| crystal | space group | system | theory | smallest nearest-neighbour separation between aluminum atoms [angstrom] | closest Al···Ir contact [angstrom] | smallest nearest-neighbour separation between iridium atoms [angstrom] |
|---|---|---|---|---|---|---|
| iridium | Fm-3m | aluminum atoms randomly occupying iridium lattice sites, 2.9 per 100 lattice sites | PBEsol | 2.79 | 2.66 | 2.67 |